Computed values

We ran DD-r2SCAN on a substitutional sulfur impurity at the oxygen site next to hydrogen in an interstitial position in m-HfO2 (O site surrounded by 3 Hf atoms averaging 2.08 Å away, m_tot(q = +3) = 0 μB, m_tot(q = +2) = 1 μB) (remark: it has rearranged away from the named sites; one charge is never the lowest (negative U)) and found that its charge-state transition level (+3/+2) referenced to the VBM is 2.68 eV and its charge-state transition level (+3/+2) under the CBM is 3.90 eV.
We ran r2SCAN on hydrogen in an interstitial position in zinc blende AsB (spin magnetic moments of 1 and 0 μB in charge states 0 and -1, respectively, metastable in charge state 0) (remark: this method missed its lab check) and found that its charge-state transition level (0/-1) referenced to the VBM is 0.43 eV and its charge-state transition level (0/-1) under the CBM is 0.94 eV.
When a silicon-site vacancy next to hydrogen in an interstitial position in 4H-CSi (at the k site of Si, total magnetic moment 1 μ_B for q = -2 and 0 μ_B for q = -3) is calculated with DD-r2SCAN, the charge-state transition level (-2/-3) referenced to the VBM is 2.79 eV and the charge-state transition level (-2/-3) under the CBM is 0.71 eV.
We ran DD-r2SCAN on Fe on Al's site in wurtzite AlN (P63mc) (net spin 4 μB at charge +1 and 5 μB at charge 0) and found that its charge-state transition level (+1/0) referenced to the VBM is 0.70 eV and its charge-state transition level (+1/0) under the CBM is 5.95 eV.